Computed values

Si2BP (space group I-42d), (213) facet by r2SCAN+rVV10 (remark: may be polar) => surface energy γ 2.0 J m-2
Zr2V2C3 (space group C2/m), (201) surface by DFT-r2SCAN => surface energy γ 2.4 J m-2